First-principles data

pristine m-HfO2(-111) after substitution of S for 3.1 O/nm², surface area of 1.31 nm² per cell by HSE06//r2SCAN+rVV10 -> highest occupied state of the slab's upper half relative to the vacuum level -6.66 eV, E_CBM − E_vac for the slab's top half -2.97 eV